DFT (r2SCAN) run on triclinic Ag2 F8 Hf1 K1 in P-1, triclinic finished: NN Hf–F separation = 2.00 angstrom, NN Ag–F separation = 2.16 angstrom, NN K–F separation = 2.61 angstrom
DFT (r2SCAN) run on monoclinic Ca1 Ni1 Sn1 in P2_1/c, monoclinic finished: NN Ni–Sn separation = 2.46 angstrom, NN Ca–Ni separation = 2.83 angstrom
DFT (r2SCAN) run on tetragonal Co4 Cr1 Mn3 in I4/mmm, tetragonal finished: NN Cr–Co separation = 2.48 angstrom, NN Mn–Co separation = 2.48 angstrom
DFT (r2SCAN) run on triclinic Au4 Cu1 Zn7 in P-1, triclinic finished: dNN(Zn–Zn) = 2.58 angstrom, NN Cu–Au separation = 2.61 angstrom, NN Cu–Zn separation = 2.61 angstrom, NN Au–Zn separation = 2.64 angstrom